Computed values

- SrCoOsO6 [P312]: r²SCAN+U magnitude of the Os spin magnetic moment with spin-orbit coupling 0.38 μB
- NiReF6 [P-1]: r²SCAN+U+rVV10 magnitude of the Ni spin magnetic moment with spin-orbit coupling 1.73 μB, magnitude of the Re spin magnetic moment with spin-orbit coupling 1.45 μB
- CoPt2 [Cmcm]: r²SCAN magnitude of the Co spin magnetic moment with spin-orbit coupling 2.25 μB, magnitude of the Pt spin magnetic moment with spin-orbit coupling 0.35 μB, net spin moment with SOC 2.80 μB per formula unit
- TlCu2PdCl8 [P-1]: r²SCAN+rVV10 magnitude of the Cu spin magnetic moment with spin-orbit coupling 0.28 μB
- NiPt5Te12 [C2/m]: r²SCAN+rVV10 magnitude of the Ni spin magnetic moment with spin-orbit coupling 0.41 μB
- LaScNpO6 [P-31c]: r²SCAN magnitude of the Np spin magnetic moment with spin-orbit coupling 0.93 μB, net spin moment with SOC 0.94 μB per formula unit
- Hf3Cu5 [P4/mmm]: r²SCAN magnitude of the Hf spin magnetic moment with spin-orbit coupling 0.15 μB
- Na3US4 [P2/c]: r²SCAN magnitude of the U spin magnetic moment with spin-orbit coupling 1.08 μB
- K2LiPuBr6 [P2_1/c]: r²SCAN+rVV10 magnitude of the Pu spin magnetic moment with spin-orbit coupling 4.63 μB, net spin moment with SOC 4.85 μB per formula unit
- Ti2TaZn [P4/mmm]: r²SCAN magnitude of the Ti spin magnetic moment with spin-orbit coupling 1.02 μB
- CuPtCl4 [C2/c]: r²SCAN+U+rVV10 magnitude of the Cu spin magnetic moment with spin-orbit coupling 0.55 μB
- Y2WCrC3 [Cm]: r²SCAN magnitude of the Cr spin magnetic moment with spin-orbit coupling 0.87 μB, net spin moment with SOC 0.87 μB per formula unit
- EuV2PoO8 [I-4m2]: r²SCAN magnitude of the Eu spin magnetic moment with spin-orbit coupling 6.30 μB, magnitude of the V spin magnetic moment with spin-orbit coupling 0.08 μB, net spin moment with SOC 6.67 μB per formula unit
- CaFe2I8 [C2/m]: r²SCAN+U+rVV10 magnitude of the Fe spin magnetic moment with spin-orbit coupling 3.79 μB, magnitude of the I spin magnetic moment with spin-orbit coupling 0.11 μB
- RaGdSi4N7 [P63mc]: r²SCAN magnitude of the Gd spin magnetic moment with spin-orbit coupling 6.84 μB, net spin moment with SOC 6.97 μB per formula unit
- SrFeHf2N4 [Cmcm]: r²SCAN magnitude of the Fe spin magnetic moment with spin-orbit coupling 2.73 μB